Q: What does r²SCAN+SOC give for tetragonal InTe (I4/mcm) (remark: The undoped crystal's own electrons and holes change the coefficient by 10 μV/K or more up to 10¹⁹ per cm³ at 300 K, up to 10²⁰ at 600 K and up to 10²⁰ at 900 K, and the second set's often at heavier doping and lower temperature too. Those values, of which some even have their sign reversed, hang on the overlap, and on giving electrons and holes the same relaxation time. r2SCAN can close a real gap. HSE06 gives these bands a gap of 0.15 eV)?
A: The Seebeck coefficient S of the undoped material at room temperature is -52 μV K⁻¹, the Seebeck coefficient S of the undoped material at 600 K is -66 μV K⁻¹ and the Seebeck coefficient S of the undoped material at 900 K is -71 μV K⁻¹.